amorphous AlF3, reaction Al(Me2amd)2* + F* + H(Me2amd)(g) → Al(Me2amd)3* + HF(g) (Me2amd = N,N'-dimethylacetamidinate) at a top Al atom (originally bonded to 5 F), 1.39 nm² cell
functional: RPBE//r2SCAN+rVV10
remark: not checked against measurements; a state may be metastable; one site of one small amorphous model
reaction energy of the ligand's uptake: 1.81 eV

amorphous AlOF, reaction AlH* + F* + SiH4(g) → AlH2* + SiH3F(g) at a top Al atom (originally bonded to 4 F and 2 O), in a rebuilt form of the surface, 1.39 nm² cell
functional: HSE06-D3(BJ)//r2SCAN+rVV10
remark: not checked against measurements; a state may be metastable; one site of one small amorphous model
reaction energy of the ligand's uptake: 0.98 eV

CoCl2(10-14) slab, reaction Co* + TMEDA(g) → Co(TMEDA)* (TMEDA = tetramethylethylenediamine) at a top Co atom (originally bonded to 5 Cl), 1.49 nm² cell
functional: r2SCAN+rVV10
remark: not checked against measurements
reaction energy of the ligand's uptake: -1.66 eV

amorphous Al2O3 with 7.2 F per nm², reaction Al(NMe2)* + F* + Ga(NMe2)3(g) → Al(NMe2)2* + GaF(NMe2)2(g) at a top Al atom (originally bonded to 2 O and 2 F), 1.11 nm² cell
functional: RPBE//r2SCAN+rVV10
remark: not checked against measurements; a state may be metastable; one patch of a glass that a learned potential made; the surface is metastable, as it has a lower form
reaction energy of the ligand's uptake: 0.26 eV

β-ZrF4(100), reaction ZrBr3* + F* + HBr(g) → ZrBr4* + HF(g) at a top Zr atom (originally bonded to 6 F), 1.54 nm² cell
functional: ωB97M-V//r2SCAN+rVV10
remark: not checked against measurements; a state may be metastable
reaction energy of the ligand's uptake: 1.00 eV

NiCl2(10-14) slab, reaction Ni* + Cl* + HCOOH(g) → Ni(HCOO)* + HCl(g) at a top Ni atom (originally bonded to 5 Cl), 1.44 nm² cell
functional: HSE06-D3(BJ)//r2SCAN+rVV10
remark: not checked against measurements
reaction energy of the ligand's uptake: 0.52 eV

GaF3(01-12) at its fivefold site, reaction GaI* + F* + SiI4(g) → GaI2* + SiFI3(g) at a top Ga atom (originally bonded to 5 F), 2.01 nm² cell
functional: r2SCAN+rVV10
remark: not checked against measurements; a state may be metastable
reaction energy of the ligand's uptake: -0.46 eV

clean amorphous HfO2 surface, reaction Hf(tfac)2* + Htfac(g) → Hf(tfac)3* + H* (on O) (tfac = trifluoroacetylacetonate) at a top Hf atom (originally bonded to 5 O), 1.19 nm² cell
functional: r2SCAN+rVV10
remark: not checked against measurements; a state may be metastable; crowded by its periodic images; one patch of a glass that a learned potential made
reaction energy of the ligand's uptake: -1.00 eV

β-ZrF4(-111), reaction Zr* + F* + Sn(acac)2(g) → Zr(acac)* + SnF(acac)(g) at a top Zr atom (originally bonded to 6 F), 1.80 nm² cell
functional: r2SCAN+rVV10
remark: not checked against measurements
reaction energy of the ligand's uptake: -0.63 eV

surface-fluorinated β-Ga2O3(010), 11.6 F nm⁻², reaction Ga(acac)* + F* + Sn(acac)2(g) → Ga(acac)2* + SnF(acac)(g) at a top Ga atom (originally bonded to 3 F and 2 O), 1.37 nm² cell
functional: r2SCAN+rVV10
remark: not checked against measurements; a state may be metastable; the surface is metastable, as it has a lower form
reaction energy of the ligand's uptake: -0.48 eV

ZnF2(110) slab, reaction Zn(CH3)* + F* + CH4(g) → Zn(CH3)2* + HF(g) at a top Zn atom (originally bonded to 5 F), 1.65 nm² cell
functional: rev-vdW-DF2//r2SCAN+rVV10
remark: not checked against measurements; a state may be metastable
reaction energy of the ligand's uptake: 2.66 eV

InF3(01-12), reaction In(NMe2)2* + F* + HNMe2(g) → In(NMe2)3* + HF(g) at a top In atom (originally bonded to 6 F), 1.17 nm² cell
functional: ωB97M-V//r2SCAN+rVV10
remark: not checked against measurements; a state may be metastable
reaction energy of the ligand's uptake: 0.87 eV

m-ZrO2(-111) fluorinated to 18.0 F per nm², reaction Zr(acac)2* + F* + Hacac(g) → Zr(acac)3* + HF(g) at a top Zr atom (originally bonded to already come out onto the surface, 6.4 Å from its site, and has 6 F), in a rebuilt form of the surface, 1.33 nm² cell
functional: RPBE//r2SCAN+rVV10
remark: not checked against measurements; crowded by its periodic images; includes a rearrangement of the surface; the surface has many rebuilt forms, and lower ones may exist; the surface is metastable, as it has a lower form
reaction energy of the ligand's uptake: 1.83 eV

fluorinated bixbyite In2O3(111), with 3.4 F per nm², reaction In(acac)2* + F* + Sn(acac)2(g) → In(acac)3* + SnF(acac)(g) at a top In atom (originally bonded to 3 O and 3 F), 1.78 nm² cell
functional: ωB97M-V//r2SCAN+rVV10
remark: not checked against measurements; a state may be metastable
reaction energy of the ligand's uptake: 0.28 eV

amorphous HfF4, reaction Hf(PMe3)* + PMe3(g) → Hf(PMe3)2* at a top Hf atom (originally bonded to 6 F), 1.39 nm² cell
functional: RPBE//r2SCAN+rVV10
remark: not checked against measurements; a state may be metastable; one site of one small amorphous model
reaction energy of the ligand's uptake: 0.84 eV